With r²SCAN+rVV10, we obtain for the ligand transfer F* + GaCl3 → Cl* + GaFCl2, which hands Cl to a top Zr atom (originally bonded to 5 F and 3 O) on fluorinated (-111)-oriented slab of monoclinic ZrO2 with 18.0 × 10¹⁴ fluorine atoms per cm² (1.33 nm² cell) (remark: other bonds change too; the starting site has a lower form; the surface is metastable, as it has a lower form) a net Bader charge on the reacting Zr atom at the saddle point of 2.72 e, a net Bader charge on the reacting F atom at the saddle point of -0.75 e, a net Bader charge on the reacting Ga atom at the saddle point of 1.82 e and a net Bader charge on the reacting Cl atom at the saddle point of -0.59 e.
With r²SCAN+rVV10, we obtain for the reaction O-ZrCl3* + NH3 → O-ZrCl2(NH2)* + HCl (co-reactant's ligand exchange; following O-H* + ZrCl4 → O-ZrCl3* + HCl; the grafted Zr is bonded to one O and one OH of the surface) on α-cristobalite SiO2(101) with 4.9 single silanols per nm² (1.63 nm² cell) a q_Bader of the reacting Zr atom at the TS of 2.54 e, a q_Bader of the reacting Cl atom at the TS of -0.54 e, a q_Bader of the reacting N atom at the TS of -1.28 e and a q_Bader of the reacting H atom at the TS of 0.40 e.